First-principles data

1. a-InGaZnO₄, Ga atom (bonded to 4 O; 2.92 Å from the defect) at interstitial H (charge +1; as a hydroxyl; nearest metals In at 2.5 Å, In at 2.7 Å, Ga at 2.7 Å, Ga at 2.9 Å and In at 3.1 Å): DFT-r2SCAN (remark: not checked against measurements; a learned potential made the glass; without the cell's charged background, about 0.2 eV higher per unit of positive charge; with the core hole its sign may differ) initial-state Ga 1s binding-energy shift (relative to its element's mean in the defect-free film) 0.24 eV, initial-state Ga 1s binding-energy shift (relative to the same atom without the defect) 0.08 eV